Computed values

Calculations on the (001) surface of Zn2Al2S5 [C2] with DFT-r2SCAN yield a surface energy γ of 0.5 J/m².

Calculations on Zn3Te2Se [Cc] with DFT-HSE06 yield a theoretical energy band gap of 2.1 eV.